First-principles data

[HSE06 hybrid DFT] GaAlAsSb (P3m1), (11-20) surface, 8.3 Å film: calculated energy gap = 1.6 eV